Crystal & Symmetry & System & Theory & Result \\
\hline
NaAuH2S2 & Pm & - & PBE0 & calculated min. direct gap 2.850 eV \\
Sr$_{3}$NiBi$_{2}$O$_{9}$ & P$\bar{3}$m1 & - & r²SCAN & average volume per atom 13.8 Å^3/atom \\
Ta2TiSiC4 & P3m1 & -2% biaxial strain in the (10-10) plane & HSE06 & average volume per atom 12.5 Å^3/atom \\
Cd$_{5}$BeS$_{3}$Te$_{3}$ & Cm & biaxially strained by -1.2% in the (001) plane & SevenNet-l3i5+D3(BJ) (machine-learned potential) & average volume per atom 27.1 Å^3/atom \\
Sc$_{4}$AuCu$_{2}$Ga & R$\bar{3}$m & - & MACE-MPA-0 (machine-learned potential) & isotropic shear modulus μ (Hill approximation) 43.11 GPa; modulus of elasticity (Hill average) 109.3 GPa; elastic stiffness c11 144.9 GPa; elastic stiffness c12 50.39 GPa; elastic stiffness c13 42.43 GPa; elastic stiffness c33 144.7 GPa \\
CaZrSO$_{6}$ & P312 & - & BEEF-vdW & isotropic shear modulus μ (Hill approximation) 47.73 GPa; modulus of elasticity (Hill average) 124.2 GPa; elastic stiffness c11 248.6 GPa; elastic stiffness c12 134.6 GPa; elastic stiffness c13 40.62 GPa \\
Ba$_{2}$SnWS$_{6}$ & Pmn2$_{1}$ & - & AM05 & electron band mass 1.68 mₑ \\
BaPbNCl & Pmm2 & - & HSE06 & average volume per atom 27.4 Å^3/atom \\